1. BaV<sub>2</sub>F<sub>6</sub> [P-31m]: r2SCAN (remark: not the ground state) total magnetic moment per atom 0.67 μB per atom
2. AlB2-type VB<sub>2</sub> [P6/mmm], vanadium-site Gd (Gd<sub>V</sub>), substitution level 1/8: PBEsol unit-cell parameter a 3.017 angstrom, lattice constant c 3.110 angstrom, average distance from the dopant site to its 12 nearest neighbors 2.410 angstrom, ΔV<sub>atom</sub>/V<sub>atom</sub> 6.615 %
3. K<sub>2</sub>CdSn [Cmcm]: SCAN+rVV10 computed energy separation between the highest filled and lowest empty states 0.115 eV
4. La<sub>2</sub>Au<sub>4</sub>Ga<sub>3</sub>Si [P-4m2], neutral La-on-Ga antisite (LaGa) (4-fold site), supercell of 30 atoms: PBEsol electronic density of states near the Fermi level (within about 0.4 eV) 0.485 states/eV per atom